formula & space group & system & method & remark & surface energy [J/m^2] \\
\hline
BeSnSb2 & I-42d & (110) surface, 19.2 Å film & r²SCAN+D3(BJ) & doubtful: it includes the strain energy of another functional's geometry & 0.8 \\
HgSbAs & P3m1 & (11-20) surface, 9.9 Å film & r²SCAN & - & 0.2 \\
(11-20)-oriented trigonal Co-Cu-In compound CoCu3In6 surface & #156 & 6.7 Å film & MACE-MPA-0 (machine-learned potential) & - & 0.6 \\
(100)-oriented tetragonal Zr-Rh-In compound Zr2Rh2In surface & #127 & 3.7 Å film & HSE06 & doubtful: it includes the strain energy of another functional's geometry & 1.8 \\
(111)-oriented cubic Rh-In compound RhIn2 surface & #225 & 10.9 Å film & mBEEF & doubtful: it includes the strain energy of another functional's geometry & 0.8 \\
hexagonal cesium iridium sulfide (CsIrS2) & #194 & (11-20)-oriented surface, 3.8 Å film & r²SCAN & - & 0.4 \\
orthorhombic barium ruthenium germanide (BaRu2Ge2) & #70 & (010)-oriented surface, 13.1 Å film & GAM & doubtful: it includes the strain energy of another functional's geometry & 1.2 \\
monoclinic cobalt manganese sulfide (CoMnS3) & #11 & (010)-oriented surface, 9.8 Å film & GGA-PBEsol & doubtful & 0.8 \\
MgCdSeTe & R3m & (11-20) surface, 6.6 Å film & r²SCAN+D3(BJ)-ATM & doubtful: it includes the strain energy of another functional's geometry & 0.5 \\
(100)-oriented monoclinic Ag2BaSiSe2Te2 surface & #5 & 14.7 Å film & r²SCAN+rVV10+SOC & doubtful: it includes the strain energy of another functional's geometry & 0.4 \\
(100)-oriented tetragonal Nb-Cu compound NbCu2 surface & #139 & 8.1 Å film & vdW-DF3-opt2 & doubtful: it includes the strain energy of another functional's geometry & 2.3 \\
(110)-oriented cubic Ti-Ir-Zn compound TiIrZn2 surface & #216 & 6.5 Å film & r²SCAN & doubtful: the cell's symmetry or starting geometry may have kept it from a lower structure & 1.7 \\
Ga3Al2As2Sb3 & I-4m2 & (100) surface, 4.2 Å film & HSE06 & doubtful: the cells may differ in a second way, such as a distortion that only some of them made, so their differences needn't come from the stated change & 0.5 \\
(101)-oriented tetragonal Fe-Co-Pd compound Fe5Co4Pd surface & #83 & 10.4 Å film & r²SCAN+rVV10 & doubtful: it includes the strain energy of another functional's geometry & 2.9 \\
tetragonal silver selenide (Ag5Se4) & #87 & (001)-oriented surface, 8.6 Å film & PET-MAD-S 1.6 (machine-learned potential) & - & 0.2 \\
(010)-oriented monoclinic AcCN2F surface & #11 & 8.2 Å film & mBEEF & doubtful: it includes the strain energy of another functional's geometry & 0.6 \\
YHOSe & P21/m & (100) surface, 10.3 Å film & r²SCAN+D3(BJ) & - & 0.7 \\
tetragonal magnesium yttrium sulfide (MgY8S4) & #87 & (101)-oriented surface, 7.3 Å film & GGA-PBEsol & - & 1.2 \\
orthorhombic strontium palladium nickel arsenide (Sr2PdNiAs4) & #38 & (110)-oriented surface, 7.8 Å film & HSE06 & doubtful: it includes the strain energy of another functional's geometry & 0.7 \\
(0001)-oriented rhombohedral Ag-Al compound Ag2Al3 surface & #166 & 10.8 Å film & PET-OMat-S (machine-learned potential) & - & 0.9 \\
(110)-oriented tetragonal Y-Ag-Zn compound Y4AgZn surface & #123 & 5.0 Å film & PET-OMAD-S (machine-learned potential) & - & 0.9 \\
(010)-oriented orthorhombic zinc tin trioxide surface & #30 & 3.9 Å film & GGA-PBEsol & - & 1.2 \\
(100)-oriented orthorhombic ordered PtGe0.5Si0.5 surface & #51 & 7.3 Å film & r²SCAN+rVV10 & doubtful: it includes the strain energy of another functional's geometry & 1.0 \\
rhombohedral calcium tin nitride (CaSnN2) & #166 & (11-20)-oriented surface, 13.2 Å film & GGA-PBEsol & - & 1.8 \\
(110)-oriented tetragonal Ca-Mg-Au compound CaMgAu2 surface & #123 & 7.2 Å film & HISS+SOC & doubtful: it includes the strain energy of another functional's geometry & 0.7 \\
(11-20)-oriented trigonal Sc3Sb2S surface & #164 & 5.9 Å film & r²SCAN+SOC & doubtful: it includes the strain energy of another functional's geometry & 1.1 \\
(11-20)-oriented hexagonal Cr-Ir compound CrIr surface & #187 & 4.0 Å film & GGA-PBEsol & - & 3.3 \\
rhombohedral rubidium potassium cadmium phosphide (Rb2K2CdP2) & #166 & (11-20)-oriented surface, 8.7 Å film & GGA-PBEsol & - & 0.3 \\
Mg6Si2N & Fm-3m & (111) surface, 9.8 Å film & HSE06 & doubtful: it includes the strain energy of another functional's geometry & 0.8 \\
(001)-oriented orthorhombic Ir-Rh compound Ir5Rh4 surface & #71 & 11.4 Å film & r²SCAN+SOC & doubtful: it includes the strain energy of another functional's geometry & 3.0 \\
(11-20)-oriented rhombohedral Mg-Y-Bi compound Mg3Y4Bi surface & #166 & 10.6 Å film & BEEF-vdW & doubtful: it includes the strain energy of another functional's geometry & 0.9 \\
CoNi2 & I41/amd & (001) surface, 20.7 Å film & MEAM (force field) & - & 2.0 \\